DFT results

| formula | theory | average nearest-neighbor distance at the 12-coordinate Cr site [Å] |
|---|---|---|
| ζ-CrZn$_{13}$ | GGA-PBEsol | 2.562 |